With ωB97M-V//ωB97X-D3(BJ), we obtain for the gas-phase dissociative electron attachment e⁻ + Ni(OH)(iPr-amd) → Ni(OH) + iPr-amd⁻ (iPr-amd: N,N'-diisopropylacetamidinato) (remark: not checked against measurements) an E_th (thermochemical, 0 K) of 1.83 eV.

Calculations on Rh on Si's site in zinc-blende GeSi in F-43m (ordered model, neutral, 1 unpaired electron) with r2SCAN + T-matrix and Boltzmann transport (remark: this method missed its lab check; leaves out scattering by the defect's spin or reorientation; rough, as its electronic state depends on the k-points; the real, disordered material conducts heat much less well) yield a defect density threshold for 10% suppression of κ_ph at T = 300 K of 5.5e+17 per cm³ and a defect density threshold for 50% suppression of κ_ph at T = 300 K of 1.3e+19 per cm³.